DFT results

[r2SCAN meta-GGA] (11-20) YCu2As2 surface [No. 164], slab thickness = 8.1 Å: N(E) within ~0.2 eV of E_F = 0.466 states/eV per atom
[HISS] (110) HfZr3CN3 surface [No. 99], slab thickness = 9.1 Å: N(E) within ~0.2 eV of E_F = 0.202 states/eV per atom